{"formula": "Cd₆Si₂As₅Cl₅", "sg": "No. 5", "xc": "r2SCAN+rVV10", "enthalpy of formation [eV per atom]": -0.7}
{"formula": "CrTiO₅", "sg": "No. 9", "case": "(010) surface, non-spin-polarized", "xc": "r²SCAN", "specific surface energy [J m⁻²]": 0.6}